First-principles data

crystal  symmetry  system  method  substitutional energy [eV]
Mo$_2$SSe$_2$Te  Cm  Bi on the Te site (site 2 of 2), 1-in-4 replacement  r2SCAN+D3(BJ)  1.48